Compound & Symmetry & Case & Method & Remark & Result & measured \\
\hline
ordered AlAs$_{0.8}$Sb$_{0.2}$ & I-4, no. 82 & - & vdW-DF2 & - & formation energy from the elements -0.59 eV per atom & - \\
Sn2Si2CGe3 & Cmm2 & - & r2SCAN & - & longest Sn bond length in the first coordination shell 2.592 Å & - \\
TaRuCu$_{2}$ & Pmmn, no. 59 & - & r2SCAN & - & crystallographic density D$_{x}$ 12.45 g cm⁻³; average nearest-neighbour interatomic distance 2.549 Å; unit cell dimension a 4.411 Å; b-axis lattice constant 5.124 Å; unit cell dimension c 4.829 Å; mean Ru-site bond distance (CN = 12) 2.688 Å & - \\
Sn2GeSe6 & - & sheet, -0.5% biaxial strain in its plane & r2SCAN & - & ionisation energy 6.12 eV & - \\
ZnAl2Se4 & R-3m & - & r2SCAN+D3(BJ) & - & conduction-band effective mass 0.38 m0 & - \\
ZnO$_{2}$ & Pa-3, no. 205 & +1.5% axial strain in the [111] direction & r2SCAN & - & strain energy 1.245 meV/atom; uniaxial stress (tension positive) 2.837 GPa & - \\
pyrite-type PtN$_{2}$ & - & +1.5% axial strain in the [001] direction & HSE06 & doubtful & conduction-band effective mass 0.63 m0 & - \\
Hg4SSe2Te & R3m & +1.5% biaxial strain in the (10-10) plane & N12 & - & strain energy 2.358 meV/atom; average of the two in-plane principal stresses (tension taken as positive) 0.927 GPa & - \\
C$_{14}$H$_{14}$N$_{4}$O$_{6}$ & P-1, no. 2 & ε = +3% along [100], all other strain components zero & HSE06+D3(BJ) & - & calculated E$_{g}$^dir 3.549 eV & - \\
NiAs-type VS & P6$_{3}$/mmc, no. 194 & - & HSE06 & - & formation energy from the elements -0.98 eV per atom & formation enthalpy = -188 kJ/mol (B8, 298 K) \\
TiW & P4$_{2}$/mmc, no. 131 & - & LDA & - & mean density of states in a window of roughly ±0.4 eV centred on E$_{F}$ 1.346 states/eV per atom & - \\
HfTa$_{2}$VC$_{3}$ & R3m, no. 160 & (0001)-plane biaxial strain: +2% & r2SCAN & - & out-of-plane strain ε$_{⊥}$ for the (0001) orientation -1.672 % & - \\
ordered PbAgBiSe$_{1.5}$S$_{1.5}$ & Pm, no. 6 & - & MACE-MPA-0 (machine-learned potential) & - & incompressibility 27 GPa & - \\
Zr3VTa6Si8 & P1 & - & MACE-MPA-0 (machine-learned potential) & - & incompressibility 182 GPa & - \\
Ni$_{3}$In & P6$_{3}$/mmc, no. 194 & - & r2SCAN+rVV10 & - & net spin moment 0.21 Bohr magnetons per atom & - \\
CsLaSTe & R3m, no. 160 & -3.6% biaxial strain in (0001), no Poisson relaxation & HSE06 & - & calculated energy band gap 1.99 eV & - \\